Simulation summary

Formula, Case, Functional, Net spin on the atom (in its Voronoi cell) [electrons]
diamond cubic elemental silicon, "Au_Si-H_i complex, charge -1, spin 1/2, about C1 symmetry, nucleus: Si with 4 Si at 2.36 to 2.37 Å, 5.95 Å from the atom with the most spin", DD-PBE0 on HSE06 geometries, 0.039